We ran LDA on a neutral Si vacancy (site 1 of 2) in MoSiC2 (P3m1, #156) (simulation box of 32 atoms) and found that its N(E) within ~0.4 eV of E_F is 0.426 states/eV per atom.